Calculated properties

## In<sub>2</sub>O<sub>3</sub> (space group R3m)
RPBE+D3 results
formation energy: -1.44 eV/atom
experiment: In2O3 (Ia-3): formation enthalpy = -1.93 eV/atom (298 K)

## Al<sub>2</sub>Ga<sub>5</sub>ScO<sub>12</sub> (space group R3)
MACE-MPA-0 (machine-learned potential) results
formation energy: -2.47 eV/atom

## BiNbSe4 (space group P-6m2)
GGA-PBEsol results
remark: doubtful: it includes the strain energy of another functional's geometry
formation energy: -0.36 eV/atom

## ReMoS<sub>4</sub>, 2D slab
PET-OMat-S (machine-learned potential) results
formation energy: -0.65 eV/atom

## InTlHg<sub>4</sub>Sr<sub>2</sub> (space group R-3m)
r²SCAN results
remark: doubtful: it includes the strain energy of another functional's geometry
formation energy: -0.43 eV/atom

## ZrSrO<sub>3</sub> (space group Imma)
GGA-PBE results
formation energy: -3.30 eV/atom
experiment: ZrSrO3 (Pnma): formation enthalpy = -1778.2 kJ/mol (298 K)

## ZrSbH<sub>3</sub> (space group Cmcm)
GGA-PBEsol results
remark: doubtful: it includes the strain energy of another functional's geometry
formation energy: -0.23 eV/atom

## Bi<sub>2</sub>PbZn (space group P4/mmm)
LDA results
formation energy: 0.18 eV/atom

## MoHfN (space group Pmn2<sub>1</sub>)
GGA-PBEsol results
formation energy: -0.97 eV/atom

## Cs4Ni6AuPb2 (space group R-3m)
GGA-PBE results
formation energy: 0.30 eV/atom

## ordered ScGa<sub>0.5</sub>Al<sub>0.5</sub>O<sub>3</sub> (space group R3)
SevenNet-0 (machine-learned potential) results
formation energy: -2.98 eV/atom

## ordered W<sub>0.5</sub>Mo<sub>0.5</sub>O<sub>3</sub> (space group P4mm)
LDA results
remark: doubtful: it includes the strain energy of another functional's geometry
formation energy: -2.32 eV/atom

## Mo<sub>2</sub>C (space group Pbcn)
GGA-PBE results
remark: doubtful: it includes the strain energy of another functional's geometry
formation energy: -0.18 eV/atom
experiment: formation enthalpy = -52.3 kJ/mol (orthorhombic, 298 K)

## Ir2Cu (space group I4/mcm)
GGA-PBE results
remark: doubtful: it includes the strain energy of another functional's geometry
formation energy: 0.43 eV/atom

## GeSb<sub>2</sub>Se<sub>2</sub>Te<sub>2</sub>, 2D slab
rev-vdW-DF2 results
formation energy: -0.13 eV/atom

## Co<sub>8</sub>AlW<sub>2</sub>Ti (space group P3m1)
GGA-PBEsol results
formation energy: -0.14 eV/atom

## In<sub>2</sub>GdLu (space group Fm-3m)
GGA-PBE results
formation energy: -0.44 eV/atom

## TiAl<sub>2</sub>SrO<sub>6</sub> (space group P-3m1)
GGA-PBE results
formation energy: -2.76 eV/atom

## NbSiC<sub>2</sub> (space group P3m1)
rev-vdW-DF2 results
remark: doubtful: it includes the strain energy of another functional's geometry
formation energy: 0.01 eV/atom

## AgK<sub>2</sub>F<sub>4</sub> (space group C2/m)
GGA-PBE results
formation energy: -2.04 eV/atom

## CoHfSi<sub>4</sub> (space group Amm2)
GGA-PBE results
remark: doubtful: it includes the strain energy of another functional's geometry
formation energy: -0.23 eV/atom

## ordered Sn<sub>2.5</sub>Ge<sub>0.5</sub>C<sub>2</sub> (space group Imm2)
PET-MAD-S 1.6 (machine-learned potential) results
formation energy: 0.70 eV/atom

## NbWMoS6, sheet
vdW-DF-C09 results
formation energy: -1.11 eV/atom

## Au3Ag2Cu2Al2 (space group P3m1)
SevenNet-0 (machine-learned potential) results
formation energy: -0.15 eV/atom

## SnTiPb<sub>2</sub>O<sub>6</sub> (space group I4mm)
r²SCAN results
formation energy: -2.08 eV/atom

## rocksalt TaN
GGA-PBEsol results
formation energy: -1.09 eV/atom
experiment: TaN (phase not stated): formation enthalpy = -58.2 kcal/mol (298 K)

## AlInScN<sub>3</sub> (space group P3m1)
MS2 results
remark: doubtful: it includes the strain energy of another functional's geometry
formation energy: -0.95 eV/atom

## L10 ZnNi (space group P4/mmm)
GGA-PBE results
formation energy: -0.25 eV/atom

## Ti4Ni3P8 (space group P-4m2)
PET-OMat-S (machine-learned potential) results
formation energy: -0.81 eV/atom

## NaLaSn2O6 (space group P4/mmm)
LDA results
remark: doubtful: it includes the strain energy of another functional's geometry
formation energy: -2.42 eV/atom

## Eu<sub>4</sub>LiSb<sub>2</sub> (space group I-42d)
PBE+U results
formation energy: -0.66 eV/atom

## CdPbSSe (space group P3m1)
GGA-PBE results
formation energy: -0.49 eV/atom